DFT results

compound	symmetry	system	theory	result
Ca2TeCl2	P-3m1	-	HSE03	computed bandgap 3.37 eV
V2Pt2S3Se5	Cm	Te(S) (site 2 of 3), 1/6 substitution	r2SCAN+D3(BJ)	substitution energy E_sub 0.84 eV
Sn2Zr3Se8	C2/m	(110) surface, 6.7 Å film	HISS	ionisation energy 5.84 eV
K2TlPO4	I-42m	-	MS0	formation energy per atom -2.03 eV per atom
Zr3AlC2 MAX phase	P63/mmc	In substituting for Zr (6-fold site), 1 in 18	LDA	DOS near E_F (about ±0.4 eV) 0.335 states/eV per atom
Zr4Co	Ibam	-	PBEsol	formation energy per atom -0.12 eV per atom
Co3Si2	P-3m1	Sb substituting for Si, 1 in 12	r²SCAN	cell parameter a 3.768 angstrom; cell parameter along the c axis 4.719 angstrom; average of the 8 shortest interatomic distances from the doping site 2.430 angstrom; ΔV_atom/V_atom 3.188 %
Au3Ag2	P4/m	-	PBEsol	bulk elastic modulus 153 GPa